Computed values

* Zr2Ni2Sb (P4/mbm): r2SCAN Ni–Ni nearest-neighbor distance 2.42 angstrom, shortest Ni–Sb bond length 2.69 angstrom, shortest Zr–Ni bond length 2.72 angstrom
* Ca2Co2Ge2N (C2/m): r2SCAN Co quadrupolar coupling constant C_Q (absolute value) 34.2 MHz, highest NQR transition frequency for Co 6.98 MHz, Ge-site V_zz 9.12 ×10²¹ V/m², EFG asymmetry parameter η at the Ge site 0.19, Ge quadrupolar coupling constant C_Q (absolute value) 43.2 MHz, highest NQR transition frequency for Ge 7.18 MHz
* Ti3NiRhIrGa3 (P-6), 193Ir Mössbauer spectrum: r2SCAN δ_IS (Ir, rel. to Ir metal) 1.31 mm/s
* IrPt3Ge4 (Pm): r2SCAN real part of the dielectric function at 633 nm 11, imaginary relative permittivity (2nk) at 633 nm 18
* K4Nb2Si8O23 (P-1): r2SCAN E_above_hull 0.0 meV per atom, atomization energy per atom 6.12 eV atom⁻¹, density 2.90 g/cm3
* Ca2Ag3Zn (Cm): r2SCAN Drude plasma frequency 5.13 eV, root mean square (RMS) electron velocity on the Fermi surface 7.30 ×10⁵ m/s, product of resistivity and mean free path 14.1 ×10⁻¹⁶ Ω m², ω_p,min 4.39 eV, ħω_p (max) 5.78 eV, ρλ product along the best axis 11.4 ×10⁻¹⁶ Ω m²
* CaPt2Zn3 (P6/mmm): r2SCAN electron occupation of the 5d subshell per platinum atom 9.4, centroid of the occupied Pt 5d PDOS (E_F = 0) -3.33 eV, electron occupation of the 3d subshell per zinc atom 10, centroid of the occupied Zn 3d PDOS (E_F = 0) -7.60 eV
* Ni3Ti2Te3O16 (Cm): r2SCAN+U net spin moment 0.00 μ_B/atom
* Mo2O2(PO4)(P2O7) (P-1): r2SCAN+U shear modulus 26.2 GPa, Young modulus 65.3 GPa, Poisson coefficient 0.25, density 3.13 g/cm3, bulk modulus 23.5 GPa, elastic anisotropy (universal index) 6.8
* Rh3ZnAl2 (P4/mmm): r2SCAN interband imaginary permittivity ε″ at 0.5 eV 31, interband imaginary permittivity ε″ at 0.75 eV 21, interband imaginary permittivity ε″ at 1 eV 18, interband imaginary permittivity ε″ at 1.25 eV 18, interband imaginary permittivity ε″ at 1.5 eV 18, interband imaginary permittivity ε″ at 2 eV 17
* Y3Au4Zn4 (Immm): r2SCAN average Bader volume per Y atom 15.7 Å^3, average Bader volume per Au atom 26.9 Å^3, average Bader volume per Zn atom 16.4 Å^3
* PuOs2Si2 (I4/mmm): r2SCAN Fermi-level density of states 0.76 per eV per atom
* Y8P4Se3S (R-3m): r2SCAN V/N 23.1 Å³/atom
* CaCu5 (R32): r2SCAN average Bader charge of Ca 1.24 e, average Bader charge of Cu -0.25 e
* Y4HfIr5 (P4/mmm): r2SCAN interband imaginary permittivity ε″ at 3 eV 8.7, interband imaginary permittivity ε″ at 5 eV 13
* AgGeTeO6 (C2/c): r2SCAN bandgap pressure coefficient α_P 3.6 meV/GPa, computed volume deformation potential of the band gap a_V -0.37 eV, computed volume deformation potential of the minimum direct band gap -0.34 eV, volume dependence of the magnetic moment, ∂ln m/∂ln V -0.14, bulk modulus 100 GPa
* Zr2NbSn (P4/mmm): r2SCAN electron occupation of the 5p subshell per tin atom 3.0, centroid of the occupied Sn 5p PDOS (E_F = 0) -2.83 eV
* CdSb2 (I4122): r2SCAN bandgap (r2SCAN, SOC not included) 0.19 eV
* CaPd4Al3 (R-3m): r2SCAN V/N 16.9 Å³/atom
* Cs3AcNp2O9 (P-3m1): r2SCAN+U average Bader volume per Cs atom 29.3 Å^3, average Bader volume per Ac atom 21.7 Å^3, average Bader volume per Np atom 14.2 Å^3, average Bader volume per O atom 14.6 Å^3
* HgI2Br8 (C2/m): r2SCAN+rVV10 shortest Hg–Br bond length 2.43 angstrom, shortest I–Br bond length 2.64 angstrom, Br–Br nearest-neighbor distance 2.66 angstrom
* NiRh5Ir6 (Immm): r2SCAN Fermi-level density of states 1.13 per eV per atom
* Sr2CeNpP4 (P2/m): r2SCAN+rVV10 a-axis hole mass m_h,a 0.55 m0, hole effective mass along b 1.9 m0, effective hole mass along the ab-plane normal 2.0 m0
* C15H11ClN2O3 (P-1): r2SCAN+rVV10 shortest C–H bond length 1.08 angstrom, shortest C–N bond length 1.15 angstrom, shortest C–O bond length 1.21 angstrom, C–C nearest-neighbor distance 1.34 angstrom, shortest C–Cl bond length 1.73 angstrom